Computed values

compound	symmetry	system	method	remark	result
Ga1 In1 O4 Zn1	P2/m, No. 10	Al<sub>Zn</sub>–v<sub>Zn</sub> complex, cation-ordered structure, total magnetic moment 1 μB for q = 0 and 0 μB for q = -1	DFT-r2SCAN	one charge is never the lowest (negative U); such energies were too low in their lab check	E<sub>em</sub> for electron capture at q = 0 (vertical, if radiative) 1.25 eV; vertical photoionization energy for hole emission from charge state 0 0.54 eV
rock-salt CaO with 4 Zn for Ca in 16 formula units	-	one quasi-random cell, stress-free, space group P1, pseudocubic axes a ≤ b ≤ c, single domain at 0 K and fixed strain	DFT-PBEsol	the same calculation in r2SCAN+rVV10 missed its lab check; functionals give different space groups	lowest principal value of the static dielectric constant κ 22.2; intermediate principal static dielectric constant 24.6; maximum principal static relative permittivity 31.3